Simulation summary

- amorphous SiO₂ surface bearing 4.1 OH groups per nm², reaction O-H* + CoCp(CO)2 → O-Co(CO)2* + CpH (CoCp(CO)2 = dicarbonyl(cyclopentadienyl)cobalt), 1.45 nm² supercell, gas pressure 10 Pa: transition-state theory on ωB97M-V//r2SCAN+rVV10 (remark: not checked against measurements; one patch of a glass that a learned potential made; other bonds change too; the slab has a lower form) E_a for desorption of the gaseous product (Arrhenius, 250 °C) 0.57 eV, log10 k in s⁻¹ for the product desorption step at 250 °C 10.7
- NH₂/NH-terminated amorphous Si₃N₄ (4.3 NH₂/nm², 4.3 NH/nm²), reaction N-H* + Si3H8 → N-SiH2(SiH3)* + SiH4, 1.16 nm² supercell, gas pressure 10 Pa: transition-state theory on HSE06-D3(BJ)//r2SCAN+rVV10 (remark: not checked against measurements; its edge-sharing tetrahedra may be unusually reactive; one patch of a glass that a learned potential made; other bonds change too; the slab has a lower form) E_a for desorption of the gaseous product (Arrhenius, 250 °C) 0.30 eV, log10 k in s⁻¹ for the product desorption step at 250 °C 11.9
- amorphous Al2O3 with 7.2 OH per nm², reaction [C2H3O2]* + Mo(MeCp)(CO)2(NO) → [C2H3O2]Mo(MeCp)(CO)(NO)* + CO (Mo(MeCp)(CO)2(NO) = dicarbonyl(methylcyclopentadienyl)(nitrosyl)molybdenum) at a full inhibitor layer of acetic acid (bound by AcOH + OH* → C2H3O2* + H2O; 5.4 per nm²), less one molecule per cell,, 1.11 nm² cell, gas at 10 Pa: transition-state theory on r2SCAN+rVV10 (remark: not checked against measurements; one patch of a glass that a learned potential made; the reference layer relaxed to a lower form; the slab has a lower form; with estimated vibrations) E_a for desorption of the gaseous product (Arrhenius, 250 °C) 0.16 eV, log10 of the prefactor of desorption of the gaseous product in s⁻¹ at 250 °C 13.8, log10 k in s⁻¹ for the product desorption step at 250 °C 12.2
- amorphous HfO2 with 6.7 OH per nm², reaction [C4H10O3P]* + Ru(tmm)(CO)3 → [C4H10O3P]Ru(tmm)(CO)2* + CO (Ru(tmm)(CO)3 = tricarbonyl(trimethylenemethane)ruthenium) at a full inhibitor layer of butylphosphonic acid (bound by BuPO3H2 + OH* → PC4H10O3* + H2O; 3.3 per nm²), less one molecule per cell,, 1.19 nm² cell, gas at 10 Pa: transition-state theory on rev-vdW-DF2//r2SCAN+rVV10 (remark: not checked against measurements; one patch of a glass that a learned potential made; the separated products may be too high; with estimated vibrations) E_a for desorption of the gaseous product (Arrhenius, 250 °C) 0.09 eV, log10 k in s⁻¹ for the product desorption step at 250 °C 13.0